First-principles data

| Formula | Space group | measured | Functional | Result |
|---|---|---|---|---|
| ZnNi2O3(O2) | C2/m | - | r²SCAN+U | elastic constant (C46) -12.0 GPa |
| Y3NiN | Cmcm, no. 63 | - | DFT-r2SCAN | electrons per atom (filled shells, Y 4d) 1.9; band centre from the Fermi level (filled shells, Y 4d) -1.87 eV; electrons per atom (filled shells, Ni 3d) 8.9; band centre from the Fermi level (filled shells, Ni 3d) -1.80 eV; electrons per atom (filled shells, N 2p) 4.2; band centre from the Fermi level (filled shells, N 2p) -3.32 eV |
| TlCmW2O8 | C2/c | - | DFT-r2SCAN | calculated least direct gap 3.38 eV |
| AcWO4Br | C2/m, no. 12 | - | r²SCAN shifted to the HSE06 gap | refractive index at long wavelengths 1.86; electronic permittivity 3.45; refractive index at 589 nm 1.89; birefringence at long wavelengths 0.102; birefringence at 589 nm 0.111; Abbe number 35 |
| YZnAsS | R-3m, no. 166 | - | DFT-HSE06 | calculated least direct gap 0.98 eV; calculated band gap with spin-orbit coupling 0.91 eV |
| MgRh2RuO6 | R3 | - | DFT-r2SCAN | effective density of valence states at 300 K 3.2e+20 per cm³; distance to the next valence band of its spin 0.51 eV; distance to the valence top of the other spin 0.28 eV |
| CeAu2Cd | Fm-3m | - | DFT-r2SCAN | interband ε2 (0.5 eV) 66; interband ε2 (0.75 eV) 42; interband ε2 (1 eV) 28; interband ε2 (1.25 eV) 21; interband ε2 (1.5 eV) 12; interband ε2 (2 eV) 9.8 |
| LaNi6Zn6 | Immm | - | DFT-r2SCAN | mean Bader charge (La) 1.44 e; mean Bader charge (Ni) -0.34 e; mean Bader charge (Zn) 0.10 e |
| Cs3Bi | Fm-3m, no. 225 | density = 4.92 g/cm³ (β) | r²SCAN+rVV10 | shear modulus 5.5 GPa; Young's modulus 14.2 GPa; Poisson ratio 0.30; density 5.15 g/cm³; hydrostatic bulk modulus 11.9 GPa; universal anisotropy index 6.4 |
| La2Mo3O12 | C2/c, no. 15 | - | DFT-r2SCAN | nearest neighbours (Mo–O) 1.74 Å; nearest neighbours (La–O) 2.46 Å |
| GdCr2Si2 | I4/mmm, no. 139 | - | DFT-r2SCAN | magnetisation 0.96 T; spin polarisation at Fermi level -25 % |
| Cs10Te4S | I4/m, no. 87 | - | r²SCAN+rVV10 | energy above hull 27 meV/atom; cohesive energy 2.63 eV/atom; density 3.78 g/cm³; formation energy with spin-orbit coupling -1.233 eV/atom |